We ran PBEsol ΔSCF on r²SCAN+rVV10 geometries on a surface Ru atom (bonded to 9 Ru, and to C of the adsorbate; level with the adsorbate-free surface's top heavy atom) beside the adsorbed product of the step ZnEt2 → ZnEt* + Et* on clean Ru(0001) (at a coverage of 0.99/nm²) (remark: its lab check passed, but had no case like this; the product may have lower forms) and found that its binding energy of the Ru 3d5/2 photoemission line (zero at the Fermi level, calibrated using one measured line) is 279.79 eV and its ΔBE(Ru 3d5/2) vs. the substrate peak is -0.20 eV.
When a surface Ru atom (bonded to H, 6 Al and 4 Ru, and to 2 Si of the adsorbate; 0.2 Å above the adsorbate-free surface's top heavy atom) beside reacted trisilylamine (split into H4NSi3 (on Al and Ru) and 5 × H (on Ru)) on pristine RuAl (110) facet (at a coverage of 1.00/nm²) is calculated with r²SCAN ΔSCF on r²SCAN+rVV10 geometries (remark: its lab check passed, but had no case like this; its calibration, in a metal, may not carry over; other products may be lower), the binding energy of the Ru 3d5/2 photoemission line (zero at the Fermi level, calibrated using one measured line) is 279.22 eV.